tetragonal barium aluminum fluoride BaAl₂F₈ (space group I4̄2m, no. 121) | r2SCAN | volume 13.9 Å³ per atom